{"formula": "cubic Rh2ZrY", "sg": "Pm-3m, cubic", "case": "(111) face", "xc": "r²SCAN+rVV10", "surface energy [J/m2]": 1.78}
{"formula": "trigonal ScKSeS", "sg": "P3m1, trigonal", "case": "(10-10) face", "xc": "r²SCAN+rVV10", "surface energy [J/m2]": 0.60}
{"formula": "orthorhombic SiN2H2", "sg": "Pca21, orthorhombic", "case": "(010) face", "xc": "r²SCAN+rVV10", "surface energy [J/m2]": 0.19}
{"formula": "alpha-yttrium", "case": "(10-11) face", "xc": "DFT-PBE", "surface energy [J/m2]": 0.99}
{"formula": "PtBe5", "sg": "F-43m", "case": "(111) surface", "xc": "r²SCAN+rVV10", "remark": "may be polar", "surface energy [J/m2]": 2.47}
{"formula": "trigonal SnLi2Cl6", "sg": "P-31m, trigonal", "case": "(10-12) face", "xc": "r²SCAN+rVV10", "surface energy [J/m2]": 0.17}
{"formula": "half-Heusler LiCdAs", "sg": "F-43m", "case": "(111) surface", "xc": "r²SCAN+rVV10", "remark": "may be polar", "surface energy [J/m2]": 0.68}
{"formula": "trigonal Ba2TeI2", "sg": "P-3m1, trigonal", "case": "(0001) face", "xc": "r²SCAN+rVV10", "surface energy [J/m2]": 0.08}
{"formula": "orthorhombic AlMoB", "sg": "Cmcm, orthorhombic", "case": "(110) face", "xc": "DFT-PBE", "remark": "perhaps lowered by a distortion", "surface energy [J/m2]": 0.91}
{"formula": "cubic Mo3Zr", "sg": "Pm-3n, cubic", "case": "(210) face", "xc": "DFT-r2SCAN", "surface energy [J/m2]": 2.22}
{"formula": "orthorhombic hafnium disilicide", "sg": "Cmmm, orthorhombic", "case": "(100) face", "xc": "DFT-r2SCAN", "surface energy [J/m2]": 1.49}
{"formula": "ThHfSb", "sg": "I4/mmm", "case": "(001) surface", "xc": "DFT-r2SCAN", "surface energy [J/m2]": 1.02}
{"formula": "cubic In2Pt", "sg": "Fm-3m, cubic", "case": "(110) face", "xc": "DFT-PBE", "surface energy [J/m2]": 0.79}
{"formula": "cubic GaCa6SbO2", "sg": "Fm-3m, cubic", "case": "(211) face", "xc": "DFT-r2SCAN", "surface energy [J/m2]": 0.88}
{"formula": "tetragonal Sn4Pb5Te10", "sg": "P4/m, tetragonal", "case": "(001) face", "xc": "DFT-r2SCAN", "surface energy [J/m2]": 0.17}
{"formula": "matlockite-type strontium fluoride chloride", "sg": "P4/nmm, tetragonal", "case": "(001) face", "xc": "r²SCAN+rVV10", "surface energy [J/m2]": 0.34}
{"formula": "tetragonal ditungsten boride", "sg": "I4/mcm, tetragonal", "case": "(211) face", "xc": "DFT-PBE", "surface energy [J/m2]": 3.10}
{"formula": "hexagonal PdAcGe", "sg": "P63/mmc, hexagonal", "case": "(10-13) face", "xc": "DFT-r2SCAN", "surface energy [J/m2]": 1.06}
{"formula": "hexagonal In3Y5", "sg": "P63/mcm, hexagonal", "case": "(0001) face", "xc": "DFT-PBE", "surface energy [J/m2]": 0.94}
{"formula": "orthorhombic BePt", "sg": "Cmcm, orthorhombic", "case": "(010) face", "xc": "DFT-PBE", "surface energy [J/m2]": 1.47}
{"formula": "TlHfS2", "sg": "P3m1", "case": "(0001) surface", "xc": "r²SCAN+rVV10", "surface energy [J/m2]": 0.31}
{"formula": "orthorhombic Ga2Zr", "sg": "Cmmm, orthorhombic", "case": "(110) face", "xc": "DFT-r2SCAN", "surface energy [J/m2]": 1.58}
{"formula": "tetragonal Pd2CaGe2", "sg": "I4/mmm, tetragonal", "case": "(105) face", "xc": "r²SCAN+rVV10", "surface energy [J/m2]": 1.21}
{"formula": "orthorhombic InBaCsTe3", "sg": "Cmcm, orthorhombic", "case": "(041) face", "xc": "r²SCAN+rVV10", "remark": "may be polar", "surface energy [J/m2]": 0.33}
{"formula": "monoclinic ordered Sn0.5Si0.5S2", "sg": "C2/m, monoclinic", "case": "(11-1) face", "xc": "r²SCAN+rVV10", "surface energy [J/m2]": 0.30}
{"formula": "tetragonal Cu2Sc", "sg": "I4/mmm, tetragonal", "case": "(103) face", "xc": "DFT-r2SCAN", "surface energy [J/m2]": 1.78}
{"formula": "trigonal Sn4Au5Rb", "sg": "P-3m1, trigonal", "case": "(0001) face, another termination", "xc": "DFT-PBE", "surface energy [J/m2]": 0.36}
{"formula": "YAlO3", "sg": "Imma", "case": "(130) surface", "xc": "DFT-r2SCAN", "surface energy [J/m2]": 1.78}
{"formula": "orthorhombic Sn2CoLa", "sg": "Cmcm, orthorhombic", "case": "(110) face, treated as non-magnetic", "xc": "r²SCAN+rVV10", "surface energy [J/m2]": 1.19}
{"formula": "triclinic Rh2Al2ZnO7", "sg": "P-1, triclinic", "case": "(10-1) face", "xc": "DFT-r2SCAN", "surface energy [J/m2]": 1.36}
{"formula": "cubic Ru3Pa", "sg": "Pm-3m, cubic", "case": "(111) face", "xc": "DFT-PBE", "surface energy [J/m2]": 1.93}
{"formula": "monoclinic tungsten triboride", "sg": "C2/m, monoclinic", "case": "(100) face", "xc": "DFT-r2SCAN", "surface energy [J/m2]": 1.84}